DFT results

amorphous SiO2 with 4.1 OH per nm², reaction [C4H7O2]* + HfCp(NMe2)3 → NMe2* + [C4H7O2]Hf(C5H5)(NMe2)2 (HfCp(NMe2)3 = (cyclopentadienyl)tris(dimethylamido)hafnium) at a full inhibitor layer of butanoic acid (bound by nPrCOOH + OH* → C4H7O2* + H2O; 3.4 per nm²), less one molecule per cell,, 1.45 nm² cell, gas at 10 Pa by transition-state theory on r2SCAN+rVV10 (remark: not checked against measurements; a higher saddle may lie on the way; an unconfirmed saddle; one patch of a glass that a learned potential made; the by-product is still bonded; the separated products may be too high; the slab has a lower form; with estimated vibrations) → log10 of the net rate per site in s⁻¹, ignoring competing reactions (150 °C) -13.1, log10 of the net rate per site in s⁻¹, ignoring competing reactions (250 °C) -11.6, log10 of the net rate per site in s⁻¹, ignoring competing reactions (350 °C) -10.5
clean (110) surface of tungsten, reaction Hf(NMe2)4 → C8H23HfN4* + H* (by C-H scission; Hf(NMe2)4 = tetrakis(dimethylamido)hafnium) at a full inhibitor layer of butyl(dimethylamino)dimethylsilane (bound by SiMe2(nBu)(NMe2) → SiC8H20N* + ½ H2; 2.0 per nm²), less one molecule per cell,, 10 Pa gas pressure, 1.48 nm² cell by transition-state theory on optB88-vdW//r2SCAN+rVV10 (remark: not checked against measurements; assumes that the H is carried off; other bonds change too; with estimated vibrations) → log10 of the net rate per site in s⁻¹, ignoring competing reactions (150 °C) -3.9, log10 of the net rate per site in s⁻¹, ignoring competing reactions (250 °C) -4.4, log10 of the net rate per site in s⁻¹, ignoring competing reactions (350 °C) -4.8
amorphous Si₃N₄ with 4.3×10¹⁴ cm⁻² NH₂ and 4.3×10¹⁴ cm⁻² NH, reaction N-H* + HfCp2Cl2 → N-Hf(C5H5)2Cl* + HCl (HfCp2Cl2 = dichlorobis(cyclopentadienyl)hafnium) at a full inhibitor layer of acetic acid (bound by AcOH + NH2* → C2H3O2* + NH3; 4.3 per nm²), less one molecule per cell,, 10 Pa gas pressure, 1.16 nm² cell by transition-state theory on ωB97M-V//r2SCAN+rVV10 (remark: not checked against measurements; a spectator ligand has slipped on or left its metal; its edge-sharing tetrahedra may be unusually reactive; one patch of a glass that a learned potential made; the slab has a lower form; with estimated vibrations) → log10 of the net rate per site in s⁻¹, ignoring competing reactions (150 °C) -24.6, log10 of the net rate per site in s⁻¹, ignoring competing reactions (250 °C) -20.3, log10 of the net rate per site in s⁻¹, ignoring competing reactions (350 °C) -17.4
amorphous Al₂O₃ surface with an OH density of 7.2 nm⁻², reaction [C6H13S]* + Mo(CO)6 → [C6H13S]Mo(CO)5* + CO at a full inhibitor layer of hexanethiol (bound by HexSH + OH* → C6H13S* + H2O; 4.5 per nm²), less one molecule per cell,, 10 Pa gas pressure, 1.11 nm² cell by transition-state theory on r2SCAN+rVV10 (remark: not checked against measurements; one patch of a glass that a learned potential made; the slab has a lower form; with estimated vibrations) → log10 of the net rate per site in s⁻¹, ignoring competing reactions (150 °C) -23.5, log10 of the net rate per site in s⁻¹, ignoring competing reactions (250 °C) -19.1, log10 of the net rate per site in s⁻¹, ignoring competing reactions (350 °C) -16.1
amorphous WO3 with 4.1 OH per nm² (a model of tungsten's native oxide), reaction OH* + BuPO3H2 → O2P(OH)Bu* + H2O (BuPO3H2 = butylphosphonic acid), 1.46 nm² cell, gas at 10 Pa by transition-state theory on HSE06-D3(BJ)//r2SCAN+rVV10 (remark: r2SCAN+rVV10 missed its lab check on sticking probabilities; an upper limit; from a constrained structure, not a true saddle; one patch of a glass that a learned potential made; with estimated vibrations) → log10 of the net rate per site in s⁻¹, ignoring competing reactions (150 °C) -0.1, log10 of the net rate per site in s⁻¹, ignoring competing reactions (250 °C) 1.9, log10 of the net rate per site in s⁻¹, ignoring competing reactions (350 °C) 1.2, log10 of the net rate per site in s⁻¹, ignoring competing reactions (450 °C) 0.6
bare NiAl(110) slab, reaction MoO2Cl2 → MoOCl2* + O*, 10 Pa gas pressure, 0.92 nm² cell by transition-state theory on rev-vdW-DF2//r2SCAN+rVV10 (remark: this method missed its lab check on sticking probabilities; a structure isn't fully relaxed; other bonds change too; the product can fall back, so it assumes a further step that takes 1 s; with estimated vibrations) → log10 of the net rate per site in s⁻¹, ignoring competing reactions (150 °C) -6.9, log10 of the net rate per site in s⁻¹, ignoring competing reactions (250 °C) -5.5, log10 of the net rate per site in s⁻¹, ignoring competing reactions (350 °C) -4.5, log10 of the net rate per site in s⁻¹, ignoring competing reactions (450 °C) -3.8
clean (0001) surface of cobalt, reaction Ru(tmm)(CO)3 → C7H5O3Ru* + H* (by C-H scission; Ru(tmm)(CO)3 = tricarbonyl(trimethylenemethane)ruthenium) at a full inhibitor layer of 3-hexyne (bound by hexyne → C6H9* + ½ H2; 3.4 per nm²), 10 Pa gas pressure, 1.47 nm² cell by transition-state theory on rev-vdW-DF2//r2SCAN+rVV10 (remark: not checked against measurements; assumes that the H is carried off; from a constrained structure, not a true saddle; the top may be a constrained point on the way into the layer; with estimated vibrations) → log10 of the net rate per site in s⁻¹, ignoring competing reactions (150 °C) -27.1, log10 of the net rate per site in s⁻¹, ignoring competing reactions (250 °C) -22.4, log10 of the net rate per site in s⁻¹, ignoring competing reactions (350 °C) -19.1
H-covered Si₀.₅Ge₀.₅(100)-(2×1) in which both atoms of every dimer carry one H each, reaction Si-H* + Ge2H6 → Si-GeH2(GeH3)* + H2, 10 Pa gas pressure, 1.22 nm² cell by transition-state theory on rev-vdW-DF2//r2SCAN+rVV10 (remark: this method missed its lab check on sticking probabilities; one random arrangement of the alloy; with estimated vibrations) → log10 of the net rate per site in s⁻¹, ignoring competing reactions (150 °C) -18.7, log10 of the net rate per site in s⁻¹, ignoring competing reactions (250 °C) -15.0, log10 of the net rate per site in s⁻¹, ignoring competing reactions (350 °C) -12.4, log10 of the net rate per site in s⁻¹, ignoring competing reactions (450 °C) -10.6
bare TiN(100) slab, reaction [C2H3O2]* + HfCl4 → Cl* + [C2H3O2]HfCl3* at a full inhibitor layer of acetic acid (bound by AcOH → C2H3O2* + ½ H2; 5.6 per nm²), 10 Pa gas pressure, 1.78 nm² cell by transition-state theory on optB88-vdW//r2SCAN+rVV10 (remark: not checked against measurements; from a constrained structure, not a true saddle; in the adsorbed product the ligand only bridges to the surface; other bonds change too; with estimated vibrations) → log10 of the net rate per site in s⁻¹, ignoring competing reactions (150 °C) -12.4, log10 of the net rate per site in s⁻¹, ignoring competing reactions (250 °C) -10.3, log10 of the net rate per site in s⁻¹, ignoring competing reactions (350 °C) -8.8
clean TiSi₂(001) with the C54 structure, reaction Hf(NMe2)4 → C8H23HfN4* + H* (by C-H scission; Hf(NMe2)4 = tetrakis(dimethylamido)hafnium) at a full inhibitor layer of aniline (bound by aniline → C6H6N* + H*; 4.5 per nm²), 10 Pa gas pressure, 1.57 nm² cell by transition-state theory on optB88-vdW//r2SCAN+rVV10 (remark: not checked against measurements; a higher saddle may lie on the way; assumes that the H is carried off; the inhibitors move aside, over an unknown barrier; the slab has a lower form; with estimated vibrations) → log10 of the net rate per site in s⁻¹, ignoring competing reactions (150 °C) -31.9, log10 of the net rate per site in s⁻¹, ignoring competing reactions (250 °C) -27.2, log10 of the net rate per site in s⁻¹, ignoring competing reactions (350 °C) -23.9
amorphous TiO₂ slab with a coverage of 4.1 OH nm⁻², holding the O-Ru(PhEt)(Et-chd·H)* complex from addition of Ru(PhEt)(Et-chd) to O-H*, reaction Ru(PhEt)(Et-chd·H)* + H2 → Ru(Et-chd·H)(H2)* + PhEt (with the co-reactant's H-H bond parted), 10 Pa gas pressure, 1.46 nm² cell by transition-state theory on rev-vdW-DF2//r2SCAN+rVV10 (remark: not checked against measurements; a lower path may exist; from a constrained structure, not a true saddle; one patch of a glass that a learned potential made; the precursor's own reaction is doubtful; with estimated vibrations) → log10 of the net rate per site in s⁻¹, ignoring competing reactions (150 °C) -3.2, log10 of the net rate per site in s⁻¹, ignoring competing reactions (250 °C) -1.6, log10 of the net rate per site in s⁻¹, ignoring competing reactions (350 °C) -0.7, log10 of the net rate per site in s⁻¹, ignoring competing reactions (450 °C) 0.0
clean (111) surface of copper, reaction [C5H7O2]* + MoO2Cl2 → Cl* + [C5H7O2]MoO2Cl* at a full inhibitor layer of acetylacetone (enol) (bound by Hacac → C5H7O2* + ½ H2; 2.7 per nm²), 10 Pa gas pressure, 1.48 nm² cell by transition-state theory on rev-vdW-DF2//r2SCAN+rVV10 (remark: not checked against measurements; the adsorbed precursor is ionized, so this holds only at about one per cell; the product can fall back, so it assumes a further step that takes 1 s; with estimated vibrations) → log10 of the net rate per site in s⁻¹, ignoring competing reactions (250 °C) -5.5, log10 of the net rate per site in s⁻¹, ignoring competing reactions (400 °C) -7.2, log10 of the net rate per site in s⁻¹, ignoring competing reactions (550 °C) -8.2
clean (110) surface of molybdenum, reaction AlEt3 → AlEt2* + Et* (AlEt3 = triethylaluminium) at a full inhibitor layer of (dimethylamino)trimethylsilane (bound by SiMe3(NMe2) → SiC5H14N* + ½ H2; 2.0 per nm²), 10 Pa gas pressure, 1.54 nm² cell by transition-state theory on rev-vdW-DF2//r2SCAN+rVV10 (remark: not checked against measurements; the inhibitors move aside, over an unknown barrier; with estimated vibrations) → log10 of the net rate per site in s⁻¹, ignoring competing reactions (150 °C) 4.4, log10 of the net rate per site in s⁻¹, ignoring competing reactions (250 °C) 3.3, log10 of the net rate per site in s⁻¹, ignoring competing reactions (350 °C) 0.4
clean (111) surface of platinum, reaction Hf(NMe2)4 → Hf(NMe2)3* + NMe2* (Hf(NMe2)4 = tetrakis(dimethylamido)hafnium), 10 Pa gas pressure, 1.07 nm² cell by transition-state theory on rev-vdW-DF2//r2SCAN+rVV10 (remark: this method missed its lab check on sticking probabilities; a higher saddle may lie on the way; crowded by its periodic images; its electronic state is in doubt; the product can fall back, so it assumes a further step that takes 1 s; with estimated vibrations) → log10 of the net rate per site in s⁻¹, ignoring competing reactions (150 °C) -3.7, log10 of the net rate per site in s⁻¹, ignoring competing reactions (250 °C) -2.7, log10 of the net rate per site in s⁻¹, ignoring competing reactions (350 °C) -2.0, log10 of the net rate per site in s⁻¹, ignoring competing reactions (450 °C) -1.5
clean (0001) surface of ruthenium, reaction MoO2Cl2 → MoO2Cl* + Cl* at a full inhibitor layer of ethanol (bound by EtOH → C2H5O* + ½ H2; 5.7 per nm²), 10 Pa gas pressure, 1.57 nm² cell by transition-state theory on rev-vdW-DF2//r2SCAN+rVV10 (remark: not checked against measurements; from a constrained structure, not a true saddle; the adsorbed precursor is ionized, so this holds only at about one per cell; the inhibitors move aside, over an unknown barrier; the top may be a constrained point on the way into the layer; with estimated vibrations) → log10 of the net rate per site in s⁻¹, ignoring competing reactions (250 °C) -3.5, log10 of the net rate per site in s⁻¹, ignoring competing reactions (400 °C) -2.9, log10 of the net rate per site in s⁻¹, ignoring competing reactions (550 °C) -4.3
amorphous HfO₂ surface with an OH density of 6.7 nm⁻², reaction Hf(NMe2)4 → HfC8H24N4(H)* (in which the surface's O-H bond parts, with what it took from the surface in brackets; Hf(NMe2)4 = tetrakis(dimethylamido)hafnium) at a full inhibitor layer of trimethoxy(phenyl)silane (bound by SiPh(OMe)3 + H* → SiC8H11O2* + CH4O; 2.5 per nm²), less one molecule per cell,, 10 Pa gas pressure, 1.19 nm² cell by transition-state theory on optB88-vdW//r2SCAN+rVV10 (remark: not checked against measurements; a product has no bond to the surface, and might desorb; one patch of a glass that a learned potential made; the product can fall back, so it assumes a further step that takes 1 s; the reference layer relaxed to a lower form; with estimated vibrations) → log10 of the net rate per site in s⁻¹, ignoring competing reactions (150 °C) -13.0, log10 of the net rate per site in s⁻¹, ignoring competing reactions (250 °C) -14.5, log10 of the net rate per site in s⁻¹, ignoring competing reactions (350 °C) -15.5
model Ru native oxide: disordered RuO₂ overlayer on Ru(0001), 3.8 OH per nm², reaction Ru(EtCp)2 → C14H17Ru* + H* (by C-H scission, on the surface's metal atoms; Ru(EtCp)2 = bis(ethylcyclopentadienyl)ruthenium) at a full inhibitor layer of (dimethylamino)trimethylsilane (bound by SiMe3(NMe2) + H* → SiC3H9* + C2H7N; 2.5 per nm²), less one molecule per cell,, 10 Pa gas pressure, 1.57 nm² cell by transition-state theory on optB88-vdW//r2SCAN+rVV10 (remark: not checked against measurements; from a constrained structure, not a true saddle; its electronic state is in doubt; one patch of a glass that a learned potential made; other bonds change too; the product can fall back, so it assumes a further step that takes 1 s; with estimated vibrations) → log10 of the net rate per site in s⁻¹, ignoring competing reactions (150 °C) -11.4, log10 of the net rate per site in s⁻¹, ignoring competing reactions (250 °C) -12.2, log10 of the net rate per site in s⁻¹, ignoring competing reactions (350 °C) -12.7
hydroxylated monoclinic ZrO2(-111), with 4.5 bridging OH per nm², reaction C5H7O2* + H2O → Hacac + OH* at a full inhibitor layer of acetylacetone (enol) (bound by Hacac + OH* → C5H7O2* + H2O; 3.0 per nm²), 1.33 nm² cell, gas at 10 Pa by transition-state theory on rev-vdW-DF2//r2SCAN+rVV10 (remark: r2SCAN+rVV10 missed its lab check on layers' densities and losses; an upper limit; the loss may only thin the layer) → log10 of the net rate per site in s⁻¹, ignoring competing reactions (150 °C) -9.0, log10 of the net rate per site in s⁻¹, ignoring competing reactions (250 °C) -7.3, log10 of the net rate per site in s⁻¹, ignoring competing reactions (350 °C) -6.1, log10 of the net rate per site in s⁻¹, ignoring competing reactions (450 °C) -5.2
amorphous InGaZnO4 with 6.9 OH per nm², reaction HfCl4 → HfCl3* + Cl* at a full inhibitor layer of (dimethylamino)trimethylsilane (bound by SiMe3(NMe2) + H* → SiC3H9* + C2H7N; 3.4 per nm²), 1.16 nm² cell, gas at 10 Pa by transition-state theory on rev-vdW-DF2//r2SCAN+rVV10 (remark: not checked against measurements; from a constrained structure, not a true saddle; one patch of a glass that a learned potential made; the product can fall back, so it assumes a further step that takes 1 s; the slab has a lower form; with estimated vibrations) → log10 of the net rate per site in s⁻¹, ignoring competing reactions (150 °C) -25.5, log10 of the net rate per site in s⁻¹, ignoring competing reactions (250 °C) -23.3, log10 of the net rate per site in s⁻¹, ignoring competing reactions (350 °C) -21.8